r2SCAN gives CoHfSc2 (space group Cmcm) a net magnetization of 0.00 μB/atom.